First-principles data

MoRhP (No. 62) was studied in r²SCAN, where its mean linear thermal expansion at 300 K in the full quasi-harmonic approximation by r2SCAN equals 7.2 10⁻⁶/K and its share of the positive part of the expansion at 300 K that modes with a negative Grüneisen parameter cancel, by r2SCAN equals 0.00 %.
Within r²SCAN, B<sub>6</sub>O (No. 166) is found to have a mean linear thermal expansion at 300 K in the full quasi-harmonic approximation by r2SCAN of 2.6 10⁻⁶/K and a share of the positive part of the expansion at 300 K that modes with a negative Grüneisen parameter cancel, by r2SCAN of 0.00 %.
MgMoN<sub>2</sub> (No. 194) was studied in r²SCAN, where its mean linear thermal expansion at 300 K in the full quasi-harmonic approximation by r2SCAN equals 5.6 10⁻⁶/K and its share of the positive part of the expansion at 300 K that modes with a negative Grüneisen parameter cancel, by r2SCAN equals 0.00 %.
ZnSO4 (I-4) was studied in r²SCAN, where its mean linear thermal expansion at 300 K in the full quasi-harmonic approximation by r2SCAN equals 8.3 10⁻⁶/K, its share of the positive part of the expansion at 300 K that modes with a negative Grüneisen parameter cancel, by r2SCAN equals 19 %, its lowest thermal expansion in any direction at 300 K by r2SCAN equals -22.3 10⁻⁶/K and its highest thermal expansion in any direction at 300 K by r2SCAN equals 23.8 10⁻⁶/K.
Hf<sub>2</sub>Si (No. 140) was studied in r²SCAN, where its mean linear thermal expansion at 300 K in the full quasi-harmonic approximation by r2SCAN equals 7.1 10⁻⁶/K, its share of the positive part of the expansion at 300 K that modes with a negative Grüneisen parameter cancel, by r2SCAN equals 0.00 %, its lowest thermal expansion in any direction at 300 K by r2SCAN equals 5.2 10⁻⁶/K and its highest thermal expansion in any direction at 300 K by r2SCAN equals 10.3 10⁻⁶/K.